{"formula": "Cd4HgSe2Te3", "sg": "R3m", "xc": "DFT (PBEsol)", "formation energy [eV per atom]": -0.38}
{"formula": "RbLiCuAs", "sg": "P21/m", "case": "+1% equibiaxial strain in (001)", "xc": "hybrid DFT (HSE06)", "computed energy gap [eV]": 1.33}
{"formula": "VTe", "sg": "Cmcm", "case": "(001) in-plane biaxial strain of +2%, no out-of-plane cell relaxation", "xc": "HSE12s", "largest on-site spin moment [Bohr magnetons]": 2.542}
{"formula": "ThCu2P2", "sg": "P-3m1", "xc": "DFT (r2SCAN)", "remark": "doubtful: the result may have an error that comes from the set-up or the analysis", "single-crystal elastic constant C11 [GPa]": 192.4, "single-crystal elastic constant C12 [GPa]": 42.26, "single-crystal elastic constant C13 [GPa]": 62.37}
{"formula": "Mg6ZnGa2", "sg": "P-62m", "xc": "SevenNet-l3i5 (machine-learned potential)", "single-crystal elastic constant C44 [GPa]": 14.99, "Voigt-Reuss-Hill Poisson ratio ν_VRH": 0.368, "longitudinal acoustic velocity (polycrystalline average) [km s⁻¹]": 4.462, "aggregate shear-wave velocity V_S [km s⁻¹]": 2.040, "elastic Debye temperature θ_D [K]": 252.1}
{"formula": "In2SnN", "sg": "P63/mmc", "xc": "DFT (PBEsol)", "DOS within ~0.2 eV of E_F [states/eV per atom]": 0.460}
{"formula": "La2Y4Li5Cd", "sg": "I4/mmm", "xc": "SevenNet-l3i5 (machine-learned potential)", "B_0 [GPa]": 33}
{"formula": "RbCeS2", "sg": "R-3m", "xc": "B3PW91", "remark": "doubtful", "computed energy gap [eV]": 2.76}
{"formula": "V2Re7", "sg": "P-3m1", "case": "(0001) in-plane biaxial strain of -2.4%, no out-of-plane cell relaxation", "xc": "MS0", "DOS within ~0.2 eV of E_F [states/eV per atom]": 0.720}
{"formula": "W3Ag2Ni", "sg": "P4/mmm", "xc": "HSE03", "remark": "without LO-TO splitting", "maximum zone-center phonon frequency (no LO-TO splitting) [cm⁻¹]": 203}
{"formula": "CuAg3Mo2Te8", "sg": "F222", "case": "+2% equibiaxial strain in (010)", "xc": "hybrid DFT (HSE06)", "computed energy gap [eV]": 0.60}
{"formula": "Ga5Sb2AsSe3", "sg": "Pmm2", "xc": "HISS", "computed smallest direct gap [eV]": 1.349}
{"formula": "Mn3AuN", "sg": "P-4m2", "xc": "MACE-MPA-0 (machine-learned potential)", "atomic volume [Å³ per atom]": 12.5}
{"formula": "Rb2BaSiSe4", "sg": "I-42m", "xc": "hybrid DFT (HSE06)", "formation energy [eV per atom]": -1.28}
{"formula": "La3Ni2S6", "sg": "I4/mmm", "case": "+1.2% biaxial strain in the (001) plane", "xc": "DFT (PBEsol)", "atomic volume [Å³ per atom]": 21.3}
{"formula": "Sr2YFe3O9", "sg": "P-3m1", "xc": "DFT (r2SCAN)", "formation energy [eV per atom]": -2.42}
{"formula": "YAg2In2", "sg": "I4/mmm", "xc": "hybrid DFT (HSE06)", "computed energy gap [eV]": 0.00}
{"formula": "MgS", "sg": "P3m1", "observed": "MgS (halite structure, Fm-3m): refractive index 2.27 (at 589 nm); MgS (rock salt, Fm-3m): electronic permittivity 5.1", "xc": "DFT (PBEsol)", "lowest zone-centre optic mode frequency (negative when imaginary) [cm⁻¹]": 19.76, "one-third of the trace of the high-frequency dielectric tensor": 4.118, "orientationally averaged refractive index in the long-wavelength limit": 2.029, "n_e − n_o": 0.007}
{"formula": "ordered Cd0.25Zn0.75O", "sg": "Cm", "xc": "DFT (PBEsol)", "lowest zone-centre optic mode frequency (negative when imaginary) [cm⁻¹]": 58.01}
{"formula": "MoMnIr2", "sg": "P4/mmm", "xc": "PBEsol+SOC", "DOS within ~0.2 eV of E_F [states/eV per atom]": 0.589, "largest on-site spin moment [Bohr magnetons]": 1.755, "maximum magnitude of the site-projected orbital moment [Bohr magnetons]": 0.035}
{"formula": "ordered MgS0.25Se0.75", "sg": "Amm2", "case": "(001) in-plane biaxial strain of +3.6%, no out-of-plane cell relaxation", "xc": "DFT (PBEsol)", "computed energy gap [eV]": 2.22}
{"formula": "TaW2Ru", "sg": "Fm-3m", "xc": "DFT (r2SCAN)", "atomic volume [Å³ per atom]": 15.8}
{"formula": "La2CuIrAs2O2", "sg": "P-4m2", "xc": "MACE-MPA-0 (machine-learned potential)", "atomic volume [Å³ per atom]": 18.0}
{"formula": "TiNb15", "sg": "Pm-3m", "xc": "hybrid DFT (HSE06)", "lowest zone-centre optic mode frequency (negative when imaginary) [cm⁻¹]": 97.77}